Simulation summary

RhPt (R-3m), (10-11) surface, 4.7 Å film by DFT-PBEsol → electronic density of states near the Fermi level (within about 0.2 eV) 1.845 states/eV per atom
Ni2CoCu5Al8 (Amm2) by DFT (r2SCAN) → average distance from Co to its 8 nearest neighbors 2.494 Å
Ir3Rh2 (I4/mmm), substitutional Co on the Rh site, 1 in 10 by DFT (r2SCAN) (remark: doubtful) → total magnetic moment per cell 2.925 μB
Ga6PAs5 (P-4m2), neutral Ga-on-As antisite (site 3 of 3), 24-atom cell, from the pure elements by WC (remark: doubtful: it includes the strain energy of another functional's geometry) → formation energy 1.98 eV
Ba3Y4O9 (R3) by SevenNet-l3i5 (machine-learned potential) → ΔHf -3.16 eV per atom
(110)-oriented MgPdAu6 surface (Fmmm), 4.7 Å film by DFT (r2SCAN) → E_vac − EF 5.12 eV
Pd7Cu (Fm-3m), neutral Pd vacancy defect (next to 2 Cu and 10 Pd), 32-atom cell by optB88-vdW (remark: doubtful) → electronic density of states near the Fermi level (within about 0.4 eV) 1.394 states/eV per atom
RbCaBrI2 (P21/m) by DFT (LDA) → hole effective mass (harmonic mean over directions) 1.716 m0
InGa2BAs4 (Cm), (010) surface, 7.8 Å film by DFT (LDA) → VBM depth below vacuum 5.17 eV
molybdenum diphosphide (Cmc21), substitutional N on the P site (5-fold site), 1 in 24 by DFT-PBEsol → ΔE_sub 1.86 eV
AgGa6Sn (P4/mmm), substitutional Au on the Ag site, 1 in 4 by DFT (r2SCAN) → unit cell dimension a 4.277 Å, unit-cell parameter c 8.337 Å, average nearest-neighbor distance at the 12-coordinate dopant site 2.923 Å, change in average atomic volume 0.052 %
Au3Ag7In2 (P3m1), neutral Au-on-Ag antisite (site 3 of 7), 48-atom cell by SG4 → electronic density of states near the Fermi level (within about 0.4 eV) 0.327 states/eV per atom
(100)-oriented Rh8Pd surface (I4/mmm), 8.0 Å film by rVV10 → E_vac − EF 4.77 eV
Y2RuNi3Ga4 (P-4m2) by optB88-vdW → electronic density of states near the Fermi level (within about 0.4 eV) 0.591 states/eV per atom
(100)-oriented MoIr4Cu3Al4 surface (C2), 8.1 Å film by DFT-PBEsol → surface energy σ 2.36 J m⁻²
Gd6AsO8 (Cm), far pair by hybrid DFT (HSE06) (remark: doubtful: it includes the strain energy of another functional's geometry) → E(pair) − E(isolated defects) -5.316 eV